Calculated properties

r²SCAN run on indium gallium aluminum antimonide InGa2Al3Sb6 [P3m1] finished: lattice parameter a = 4.402 Å, c lattice constant = 21.57 Å, density = 4.888 g/cc, average distance from each atom to its closest neighbor = 2.676 Å, shortest Ga nearest-neighbour distance = 2.659 Å, largest Ga–ligand distance in the first coordination shell = 2.685 Å
r²SCAN run on PbSiS4 [I-4] finished: elastic stiffness constant C13 = 19.10 GPa, elastic stiffness constant C33 = 32.77 GPa, elastic stiffness constant C44 = 19.00 GPa, Poisson's ratio (Hill) = 0.250, isotropic aggregate V_P = 2.928 km s⁻¹, aggregate shear-wave velocity V_S = 1.691 km s⁻¹